Computed values

* InGaZnO4 (P2/m), N on O's site next to a vacancy of In, Ga and Zn ordered in rows, charge -1, spin 1/2, on the In site with 6 O at a mean 2.19 Å and the O site with 1 Ga and 3 In at a mean 2.15 Å, about C1 symmetry, nucleus: Zn with 4 O at 1.93 to 2.10 Å, 2.92 Å from the atom with the most spin: DD-PBE0 on HSE06 geometries (remark: this charge is never the stable one; the isotropic part lacks core polarization) isotropic hyperfine coupling constant of ⁶⁷Zn -1.63 MHz, axial component (A∥ − A<sub>iso</sub>)/2 of the ⁶⁷Zn hyperfine tensor 0.33 MHz
* free-standing Hf<sub>0.5</sub>Zr<sub>0.5</sub>O<sub>2</sub> slab (parent phase: polar orthorhombic Pca21, orientation: (100), cation layers: 6), P along c, Hf/Zr alternating planes, 1×2, bare, 1×Mg_Hf and 1×V_O per 51 Å² cell, dopants in cation layer 2 from the undoped film's lower-vacuum-level face: LDA on r²SCAN+rVV10 geometries (remark: the same calculation in r2SCAN+rVV10 missed its lab check; the doped film is only metastable with the dopants in the middle; includes a rearrangement of a face with the dopants in the middle) Mg segregation energy relative to the central layer of the film, negative for favorable segregation -0.721 eV per Mg